DFT results

Calculations on monoclinic InAl3Sc2N6 (space group C2/m, no. 12) with GGA-PBEsol (remark: doubtful) yield an electron band mass of 0.44 mₑ.
Calculations on a sheet of MoSeTe (space group P-3m1) (2 layers) with PBE+D3(BJ) yield an electron band mass of 0.57 mₑ.
Calculations on NaLiAg6I8 (space group F-43m) with GFN1-xTB (tight binding) yield an electron band mass of 0.31 mₑ.
Calculations on a two-dimensional (2D) nanosheet of rhombohedral BN (1 layer) with GGA-PBEsol yield an electron band mass of 0.88 mₑ.
With AM05, we obtain for monoclinic ZnTl2I3Cl (space group P21, no. 4) (remark: doubtful) an electron band mass of 0.47 mₑ.
Calculations on a two-dimensional (2D) nanosheet of tetragonal PbF4 (space group I4/mmm, no. 139) (1 layer) with r2SCAN+rVV10 yield an electron band mass of 0.97 mₑ.
With r²SCAN, we obtain for a two-dimensional (2D) nanosheet of rhombohedral ScSbSe2Te (space group R3m, no. 160) (1 layer) an electron band mass of 0.16 mₑ.
With TPSS, we obtain for orthorhombic ordered Sn0.0625Ge0.0625Si0.875 (space group Amm2, no. 38) (remark: doubtful) an electron band mass of 0.30 mₑ.
Calculations on monoclinic AlGa2In3N6 (space group Cm, no. 8) with GGA-PBEsol yield an electron band mass of 0.11 mₑ.
With GGA-PBEsol, we obtain for monoclinic Ti4PbSrBa2O12 (space group Cm, no. 8) an electron band mass of 0.68 mₑ.
Calculations on a two-dimensional (2D) nanosheet of monoclinic ordered GeS0.5Se0.5 (space group P21/m, no. 11) (2 layers) with rev-vdW-DF2 (remark: doubtful) yield an electron band mass of 1.49 mₑ.
Calculations on orthorhombic SrBaOI2 (space group Ima2, no. 46) with PBE+D3 yield an electron band mass of 0.33 mₑ.
Calculations on orthorhombic GeWO5 (space group Pmma, no. 51) with rVV10 (remark: doubtful: the gap is so narrow that the bands may be inverted) yield an electron band mass of 0.23 mₑ.
With GGA-PBE, we obtain for a two-dimensional (2D) nanosheet of monoclinic Nb2LiNaBr12 (space group Pc, no. 7) (2 layers) (remark: doubtful) an electron band mass of 1.65 mₑ.
With GGA-PBEsol, we obtain for monoclinic SnSi5C6 (space group Pm, no. 6) an electron band mass of 0.29 mₑ.
Calculations on Ga2TeSe (space group Cm) with GLLB-SC yield an electron band mass of 0.22 mₑ.
Calculations on monoclinic MgSiO3 (space group C2/m, no. 12) with PBE+D3(BJ) yield an electron band mass of 0.43 mₑ.
With r2SCAN+D3(BJ), we obtain for a two-dimensional (2D) nanosheet of monoclinic MoSSe (space group Cm, no. 8) (1 layer) an electron band mass of 0.50 mₑ.
With GGA-PBEsol, we obtain for tetragonal ordered K0.4Na0.6Cl (space group I4/mmm, no. 139) an electron band mass of 0.42 mₑ.
Calculations on cubic ordered LiBr0.25Cl0.75 (space group Pm-3m, no. 221) with GGA-PBE yield an electron band mass of 0.44 mₑ.
Calculations on rhombohedral In2MgSe4 (space group R-3m, no. 166) with PBEsol+D3 (remark: doubtful: the gap is so narrow that the bands may be inverted) yield an electron band mass of 0.08 mₑ.
Calculations on monoclinic InGaScY3N6 (space group Cm, no. 8) with TPSS yield an electron band mass of 0.30 mₑ.
With PBE+D3, we obtain for Na3Ba2SrP3 (space group Amm2) (remark: doubtful: the cell isn't fully relaxed) an electron band mass of 0.22 mₑ.
Calculations on triclinic Sn2Hf2SeS7 (space group P1, no. 1) with GGA-PBEsol (remark: doubtful: the gap is so narrow that the bands may be inverted) yield an electron band mass of 0.57 mₑ.